With r²SCAN+rVV10//rev-vdW-DF2, we obtain for the reaction 4 IrSi(s) + SiH4(g) → Ir4Si5(s) + 2 H2(g) (remark: not checked against measurements) an electronic reaction energy of -0.76 eV, a reaction free energy with each gas at 1 bar (200 °C) of -1.17 eV, a reaction free energy with each gas at 1 bar (300 °C) of -1.25 eV and a reaction free energy with each gas at 1 bar (400 °C) of -1.33 eV.
Calculations on the conversion of gas-phase Ni(PF3)4 to solid elemental nickel and 4 equiv of PF3 gas with RPBE//rev-vdW-DF2 (remark: this method missed its lab check, putting depositions too far uphill) yield an electronic reaction energy of 1.45 eV, a reaction free energy with each gas at 1 bar (200 °C) of -1.05 eV, a reaction free energy with each gas at 1 bar (300 °C) of -1.52 eV and a reaction free energy with each gas at 1 bar (400 °C) of -1.98 eV.
With optB88-vdW//rev-vdW-DF2, we obtain for the reaction 2 Ru(s) + Si2H6(g) → 2 RuSi(s) + 3 H2(g) (remark: not checked against measurements) an electronic reaction energy of -2.43 eV, a reaction free energy with each gas at 1 bar (200 °C) of -3.43 eV, a reaction free energy with each gas at 1 bar (300 °C) of -3.61 eV and a reaction free energy with each gas at 1 bar (400 °C) of -3.80 eV.
Calculations on the reaction RuCl2(CO)3(g) + 1/3 Al(CH3)3(g) → Ru(s) + 1/3 AlCl3(g) + CH3Cl(g) + 3 CO(g) with r²SCAN+rVV10//rev-vdW-DF2 (remark: this method missed its lab check, putting depositions too far uphill) yield an electronic reaction energy of 1.61 eV, a reaction free energy with each gas at 1 bar (200 °C) of -0.42 eV, a reaction free energy with each gas at 1 bar (300 °C) of -0.80 eV and a reaction free energy with each gas at 1 bar (400 °C) of -1.18 eV.
With r²SCAN+rVV10//rev-vdW-DF2, we obtain for the reaction Rh(CH2CHCH2)(CO)2(g) + 21/2 H2O2(g) → Rh(s) + 5 CO2(g) + 13 H2O(g) (remark: this method missed its lab check, putting depositions too far uphill) an electronic reaction energy of -35.11 eV, a reaction free energy with each gas at 1 bar (200 °C) of -39.14 eV, a reaction free energy with each gas at 1 bar (300 °C) of -39.94 eV and a reaction free energy with each gas at 1 bar (400 °C) of -40.72 eV.
With optB88-vdW//rev-vdW-DF2, we obtain for the reaction 7/12 WSi2(s) + SiH3N(CH3)2(g) → 1/4 Si3N4(s) + 17/12 SiC(s) + 7/12 WC(s) + 9/2 H2(g) (remark: not checked against measurements) an electronic reaction energy of -1.80 eV, a reaction free energy with each gas at 1 bar (200 °C) of -4.07 eV, a reaction free energy with each gas at 1 bar (300 °C) of -4.40 eV and a reaction free energy with each gas at 1 bar (400 °C) of -4.74 eV.
With r²SCAN+rVV10//rev-vdW-DF2, we obtain for the reaction Ni(dmap)2(g) + 1/2 Si2Cl6(g) → NiSi(s) + CH3N(CH3)CH2C(CH3)O(g) + CH3NCH2(g) + 3/2 C2H2(g) + 3 HCl(g) + H2O(g) (dmap: 1-dimethylamino-2-propoxide) (remark: this method missed its lab check, putting depositions too far uphill) an electronic reaction energy of 7.45 eV, a reaction free energy with each gas at 1 bar (200 °C) of 1.94 eV, a reaction free energy with each gas at 1 bar (300 °C) of 0.94 eV and a reaction free energy with each gas at 1 bar (400 °C) of -0.07 eV.
Calculations on the reaction Ni(EtCp)2(g) + Si2H6(g) → NiSi2(s) + 2 cyclo[C(CCH2)CHCHCHCH](g) + 6 H2(g) with rev-vdW-DF2 (remark: this method missed its lab check, putting depositions too far uphill) yield an electronic reaction energy of 3.70 eV, a reaction free energy with each gas at 1 bar (200 °C) of -0.73 eV, a reaction free energy with each gas at 1 bar (300 °C) of -1.47 eV and a reaction free energy with each gas at 1 bar (400 °C) of -2.22 eV.
With RPBE//rev-vdW-DF2, we obtain for the reaction Ir(C2H4)2Cp(g) + 5/4 CH3OH(g) → Ir(s) + 9/2 C2H4(g) + 5/4 CO(g) (remark: this method missed its lab check, putting depositions too far uphill) an electronic reaction energy of 1.02 eV, a reaction free energy with each gas at 1 bar (200 °C) of -1.98 eV, a reaction free energy with each gas at 1 bar (300 °C) of -2.54 eV and a reaction free energy with each gas at 1 bar (400 °C) of -3.09 eV.
With rev-vdW-DF2, we obtain for the reaction Ru(acac)2(CO)2(g) + 4 Al(CH3)2Cl(g) + H2(g) → RuAl2(s) + 2 Al(CH3)Cl2(g) + 2 CH3CCC(CH3)O(g) + 2 CO(g) + 6 CH3(g) + 2 H2O(g) (acac: acetylacetonate) (remark: this method missed its lab check, putting depositions too far uphill) an electronic reaction energy of 15.08 eV, a reaction free energy with each gas at 1 bar (200 °C) of 8.51 eV, a reaction free energy with each gas at 1 bar (300 °C) of 7.29 eV and a reaction free energy with each gas at 1 bar (400 °C) of 6.08 eV.
With rev-vdW-DF2, we obtain for the reaction TiBr4(g) + 7/3 Al(CH3)3(g) + 7/2 H2(g) → TiAl(s) + 4/3 AlBr3(g) + 7 CH4(g) (remark: this method missed its lab check, putting depositions too far uphill) an electronic reaction energy of -4.62 eV, a reaction free energy with each gas at 1 bar (200 °C) of -4.30 eV, a reaction free energy with each gas at 1 bar (300 °C) of -4.35 eV and a reaction free energy with each gas at 1 bar (400 °C) of -4.38 eV.
Calculations on the net ALD reaction TiF4(g) + 2 Si2H6(g) → TiSi2(s) + 6 H2(g) + 2 SiF2(g) with optB88-vdW//rev-vdW-DF2 (remark: this method missed its lab check, putting depositions too far uphill) yield an electronic reaction energy of 1.64 eV, a reaction free energy with each gas at 1 bar (200 °C) of -1.32 eV, a reaction free energy with each gas at 1 bar (300 °C) of -1.87 eV and a reaction free energy with each gas at 1 bar (400 °C) of -2.43 eV.
With optB88-vdW//rev-vdW-DF2, we obtain for the reaction 2 Rh(CH2CHCH2)(CO)2(g) + 9 AlH(CH3)2(g) → Rh2Al9(s) + 3 C2H2(g) + 4 CO(g) + 2 H2(g) + 9 CH3(g) + 9 CH4(g) (remark: this method missed its lab check, putting depositions too far uphill) an electronic reaction energy of 10.39 eV, a reaction free energy with each gas at 1 bar (200 °C) of 1.57 eV, a reaction free energy with each gas at 1 bar (300 °C) of -0.15 eV and a reaction free energy with each gas at 1 bar (400 °C) of -1.83 eV.
Calculations on the reaction 2 [AlCl3]2(g) + 1/2 [ScCl3]2(g) + 6 H2(g) → Al3Sc(s) + AlCl3(g) + 12 HCl(g) with RPBE//rev-vdW-DF2 (remark: this method missed its lab check, putting depositions too far uphill) yield an electronic reaction energy of 13.92 eV, a reaction free energy with each gas at 1 bar (200 °C) of 10.75 eV, a reaction free energy with each gas at 1 bar (300 °C) of 10.10 eV and a reaction free energy with each gas at 1 bar (400 °C) of 9.47 eV.
Calculations on the reaction Nb(CH3O)5(g) + 2 SiCl4(g) → NbSi2(s) + 5 CO(g) + 7/2 H2(g) + 8 HCl(g) with RPBE//rev-vdW-DF2 (remark: this method missed its lab check, putting depositions too far uphill) yield an electronic reaction energy of 13.73 eV, a reaction free energy with each gas at 1 bar (200 °C) of 3.14 eV, a reaction free energy with each gas at 1 bar (300 °C) of 1.31 eV and a reaction free energy with each gas at 1 bar (400 °C) of -0.51 eV.
With r²SCAN+rVV10//rev-vdW-DF2, we obtain for the reaction Mo(PhMe)2(g) + 10 CH3OH(g) → Mo(s) + 10 CO(g) + 14 CH4(g) (remark: this method missed its lab check, putting depositions too far uphill) an electronic reaction energy of 0.83 eV, a reaction free energy with each gas at 1 bar (200 °C) of -9.33 eV, a reaction free energy with each gas at 1 bar (300 °C) of -11.14 eV and a reaction free energy with each gas at 1 bar (400 °C) of -12.94 eV.